Task: estimate the PET-MAD, harmonic, on a structure that the potential relaxed and DFT didn't result for copper molybdenum oxide (Cu3MoO3) [#65].
Answer: frequency of the softest zone-centre optic mode with a machine-learning interatomic potential (negative when imaginary) -208 cm^-1, MLIP highest zone-center phonon frequency without the non-analytical correction 972 cm^-1, minimum phonon frequency over cell-doubling q-points with a machine-learned interatomic potential (negative values denote imaginary frequencies) -208 cm^-1, most negative phonon frequency (MLIP, 0 if no imaginary modes) -208 cm^-1 and maximum phonon frequency (machine-learning potential) 992 cm^-1

Q: What does PET-OMat, harmonic, on a structure that the potential relaxed and DFT didn't give for lanthanum vanadium germanide (La2V2Ge3) [#6]?
A: The frequency of the softest zone-centre optic mode with a machine-learning interatomic potential (negative when imaginary) is 17 cm^-1, the MLIP highest zone-center phonon frequency without the non-analytical correction is 291 cm^-1, the minimum phonon frequency over cell-doubling q-points with a machine-learned interatomic potential (negative values denote imaginary frequencies) is 9 cm^-1, the most negative phonon frequency (MLIP, 0 if no imaginary modes) is 0 cm^-1, the maximum phonon frequency (machine-learning potential) is 291 cm^-1 and the first moment of the normalised phonon DOS from a machine-learned potential is 147 cm^-1.